Calculations on the gas-phase oxidative addition Co(CO)3 + Cl2 → CoCl2(CO)3 with ωB97X-D3(BJ) yield a Hirshfeld partial charge on the Co atom of the first reactant of 0.06 e, an interatomic distance of the second reactant's Cl–Cl bond involved in the reaction of 1.98 Å, a Mayer bond index of the reacting Cl–Cl bond of the second reactant of 1.10 and a Hirshfeld charge q(Cl) at the reaction centre of the second reactant of 0 e.